Simulation summary

an extra He atom in amorphous Ta4N5, mean over cells, without zero-point energy / r²SCAN (remark: not checked against measurements; a cell of the glass isn't fully settled; a learned potential made the glass) / E_s at the lowest-energy site per atom, relative to gas-phase He: 0.72 eV
aqueous reaction of H2SO5 with GeH(GeH3)(OH)-GeH3 (a model cluster for germanium) that oxidizes the Ge–Ge bond, multi-step oxidation pathway, 3 extra explicit waters, 1 mol L⁻¹ pre-associated etchant / ωB97M-V/C-PCM//B3LYP-D4 (remark: this method missed its lab check) / complexation free energy at 25 °C (reactant complex minus separated reactants): 4.4 kJ/mol / G_rel of the 1st intermediate (adduct, T = 25 °C, referenced to separated reactants): 21.4 kJ/mol / G_rel of intermediate 2 (adduct, 25 °C, reference: reactants at infinite separation): 28.6 kJ/mol / G_rel of the product complex (25 °C, reference: infinitely separated reactants): -376.2 kJ/mol